Calculated properties

| Compound | System | Theory | Remark | Shortest bond length Ru-Ru [Å] | Longest bond length Ru-Ru [Å] | Bond length Ru-C (to the adsorbate) [Å] |
|---|---|---|---|---|---|---|
| adsorbate-free Ru(0001) | surface Ru atom (bonded to 9 Ru, and to C of the adsorbate; level with the adsorbate-free surface's top heavy atom; one of 6 alike) beside reacted InMe3 (split into CH3In (on Ru) and 2 × CH3 (on Ru)), adsorbed at a surface density of 0.99 × 10¹⁴ per cm² | r²SCAN+rVV10 | other products may be lower | 2.58 | 2.73 | 2.29 |